Simulation summary

With r²SCAN, we obtain for TaWN2 (Imm2, no. 44) a DOS near EF (about ±0.4 eV) of 0.355 states/eV per atom.